First-principles data

transition-state theory on rev-vdW-DF2//r2SCAN+rVV10 gives the reaction O-H* + RuO4 → O-RuO3(OH)* at a full inhibitor layer of 1,3-dimethylimidazol-2-ylidene (bound by IMe + H* → C5H9N2*; 0.7 per nm²) on non-crystalline SiO2 with 4.1 surface OH groups per square nanometer (1.45 nm² periodic slab, gas held at 10 Pa) (remark: not checked against measurements; one patch of a glass that a learned potential made; the slab has a lower form; with estimated vibrations) a lg(k/s⁻¹) for the reaction starting from the adsorbed state, 250 °C of -0.8.